Crystal	Symmetry	System	experimental value	Theory	Remark	Result
cadmium zinc telluride Cd2ZnTe3	#44	(010) surface, 20.2 Å film	-	PBEsol	-	ionisation energy 5.15 eV
WMoAl10 intermetallic	#149	germanium-for-aluminum substitution (site 5 of 5), 1 in 40	-	r2SCAN	-	N(E) within ~0.4 eV of EF 0.197 states/eV per atom
Cu	Fm-3m	(001) surface, 3.6 Å film	Cu (Fm-3m): mean surface energy = 1.7 J/m² (solid-vapor)	PBE	doubtful: it includes the strain energy of another functional's geometry	surface energy σ 1.47 J/m²
PbSnSeTe	R3m	neutral Pb-on-Sn antisite, 28-atom cell, from the pure elements	-	PBEsol	-	ΔEf -0.16 eV
D023 hafnium trialuminide(100) slab	#139	4.0 Å film	-	MACE-MPA-0 (machine-learned potential)	-	surface energy σ 1.58 J/m²
A15 V3Al	-	gallium-for-aluminum substitution, 25% Ga	-	PBE	-	maximum atom-resolved spin moment 0.154 μ_B
TiNiGeSi	#31	-	-	PBEsol	-	a-axis lattice constant 3.814 Å; b-axis lattice constant 5.622 Å; lattice constant c 5.035 Å; crystallographic density Dx 6.376 g cm⁻³; mean nearest-neighbour (NN) spacing 2.420 Å; minimum interatomic distance 2.352 Å
Si2GeSn	#156	neutral tin vacancy, 36-atom cell	-	r2SCAN	-	mean radial shift ⟨Δr⟩ of the defect's first neighbours (negative if inward) -0.493 Å; maximum displacement of a host atom from its unrelaxed position 0.664 Å
titanium tantalum carbide TiTa3C3	#160	(11-20) surface, 6.1 Å film	-	LDA	-	surface energy σ 3.92 J/m²
ScInGaAl2N5	#8	-	-	LDA	doubtful: it includes the strain energy of another functional's geometry	formation energy from the elements -1.40 eV/atom
niobium disulfide	-	nanosheet	-	r2SCAN+SOC	-	N(E) within ~0.4 eV of EF 0.677 states/eV per atom
AsP	#160	-	-	LDA	-	incompressibility 65 GPa